At the r²SCAN level, GaRh3V12 in Pmmm, #47 shows a ħω_p (intraband, unscreened) of 2.47 eV, a lowest principal unscreened plasma frequency of 1.93 eV, an energy of the lowest plasmon mode of 11.82 eV, a localised surface plasmon Q factor (−ε1/ε2) for 633 nm light of 0.24, an αs (opaque sample) of 32 % and a T_vis of a 10 nm film of 12 %.

At the r²SCAN level, BeNa2B2O5 in C2/c, #15 shows a Be quadrupolar coupling constant CQ (absolute value) of 0.137 MHz, a highest Be NQR frequency of 0.079 MHz, a main component Vzz of the EFG tensor at B of 2.67 ×10²¹ V/m², a B-site field-gradient asymmetry parameter of 0.40, a B quadrupolar coupling constant CQ (absolute value) of 2.62 MHz and a highest B NQR frequency of 1.34 MHz.